Calculated properties

With r²SCAN, we obtain for monoclinic PbPdSi(P2O7)2 [P21/m, #11] a DOS effective mass m_d* of the conduction band of 13 mₑ, an electron effective density of states (Nc) at 300 K of 1.2e+21 cm⁻³, an energy separation to the next conduction band of 0.00 eV, a m_h* of 4.6 mₑ, an effective hole mass for density of states calculations of 7.0 mₑ and an effective density of states at the valence band edge at 300 K of 4.7e+20 cm⁻³.
Calculations on trigonal lithium calcium nickel hydride (Li2CaNiH8) [P-3m1, #164] with r²SCAN yield a DOS effective mass m_d* of the conduction band of 0.97 mₑ, an electron effective density of states (Nc) at 300 K of 2.4e+19 cm⁻³, an energy separation to the next conduction band of 2.17 eV, a m_h* of 0.52 mₑ, an effective hole mass for density of states calculations of 0.56 mₑ and an effective density of states at the valence band edge at 300 K of 1.1e+19 cm⁻³.
With r²SCAN, we obtain for orthorhombic potassium titanium tin oxide (K2TiSnO4) [Pmmn, #59] a DOS effective mass m_d* of the conduction band of 3.8 mₑ, an electron effective density of states (Nc) at 300 K of 1.8e+20 cm⁻³, an energy separation to the next conduction band of 0.00 eV, a m_h* of 1.7 mₑ, an effective hole mass for density of states calculations of 2.0 mₑ and an effective density of states at the valence band edge at 300 K of 6.9e+19 cm⁻³.
With r²SCAN, we obtain for CeRu4P12 [Im-3] a DOS effective mass m_d* of the conduction band of 11 mₑ, an electron effective density of states (Nc) at 300 K of 8.8e+20 cm⁻³, a spacing of the two lowest conduction bands in the spin channel of the CBM of 0.00 eV, a m_h* of 0.83 mₑ, an effective hole mass for density of states calculations of 1.0 mₑ and an effective density of states at the valence band edge at 300 K of 2.6e+19 cm⁻³.
With r²SCAN+U, we obtain for NiNb2O6 [P-1] a DOS effective mass m_d* of the conduction band of 3.8 mₑ, an electron effective density of states (Nc) at 300 K of 1.8e+20 cm⁻³, a spacing of the two lowest conduction bands in the spin channel of the CBM of 0.00 eV, an energy distance to the bottom of the conduction band of opposite spin of 0.16 eV, a m_h* of 11 mₑ and an effective hole mass for density of states calculations of 7.4 mₑ.
With r²SCAN+rVV10, we obtain for monoclinic C4H10BN3 [P21/c, #14] a DOS effective mass m_d* of the conduction band of 7.1 mₑ, an electron effective density of states (Nc) at 300 K of 4.7e+20 cm⁻³, an energy separation to the next conduction band of 0.00 eV, a m_h* of 8.8 mₑ, an effective hole mass for density of states calculations of 10 mₑ and an effective density of states at the valence band edge at 300 K of 8.4e+20 cm⁻³.
With r²SCAN+rVV10, we obtain for C14H16Cl2PtS2 [P-1] a DOS effective mass m_d* of the conduction band of 5.0 mₑ, an electron effective density of states (Nc) at 300 K of 2.8e+20 cm⁻³, an energy separation to the next conduction band of 0.77 eV, a m_h* of 49 mₑ, an effective hole mass for density of states calculations of 16 mₑ and an effective density of states at the valence band edge at 300 K of 1.6e+21 cm⁻³.
Calculations on monoclinic calcium cerium hafnium phosphide (Ca3Ce2HfP6) [C2/m, #12] with r²SCAN yield a DOS effective mass m_d* of the conduction band of 4.2 mₑ, an electron effective density of states (Nc) at 300 K of 2.2e+20 cm⁻³, an energy separation to the next conduction band of 0.00 eV, a m_h* of 0.94 mₑ, an effective hole mass for density of states calculations of 1.5 mₑ and an effective density of states at the valence band edge at 300 K of 4.7e+19 cm⁻³.
With r²SCAN, we obtain for orthorhombic cesium tantalum molybdenum oxide (CsTaMoO6) [Imma, #74] a DOS effective mass m_d* of the conduction band of 3.3 mₑ, an electron effective density of states (Nc) at 300 K of 1.5e+20 cm⁻³, an energy separation to the next conduction band of 0.03 eV, a m_h* of 2.3 mₑ, an effective hole mass for density of states calculations of 6.4 mₑ and an effective density of states at the valence band edge at 300 K of 4e+20 cm⁻³.
With r²SCAN, we obtain for orthorhombic SrScCmO4 [Cmc21, #36] a DOS effective mass m_d* of the conduction band of 0.91 mₑ, an electron effective density of states (Nc) at 300 K of 2.2e+19 cm⁻³, a spacing of the two lowest conduction bands in the spin channel of the CBM of 0.03 eV, a m_h* of 11 mₑ, an effective hole mass for density of states calculations of 7.4 mₑ and an effective density of states at the valence band edge at 300 K of 5e+20 cm⁻³.
Calculations on trigonal lithium silver hafnium chloride (LiAgHfCl6) [P-31c, #163] with r²SCAN yield a DOS effective mass m_d* of the conduction band of 2.1 mₑ, an electron effective density of states (Nc) at 300 K of 7.4e+19 cm⁻³, an energy separation to the next conduction band of 0.19 eV, a m_h* of 1.9 mₑ, an effective hole mass for density of states calculations of 4.5 mₑ and an effective density of states at the valence band edge at 300 K of 2.4e+20 cm⁻³.
With r²SCAN+U+rVV10, we obtain for rhombohedral rubidium potassium chromium iodide (Rb2KCrI6) [R-3, #148] a DOS effective mass m_d* of the conduction band of 2.0 mₑ, an electron effective density of states (Nc) at 300 K of 7.3e+19 cm⁻³, a spacing of the two lowest conduction bands in the spin channel of the CBM of 0.13 eV, an energy distance to the bottom of the conduction band of opposite spin of 1.88 eV, a m_h* of 2.8 mₑ and an effective hole mass for density of states calculations of 1.8 mₑ.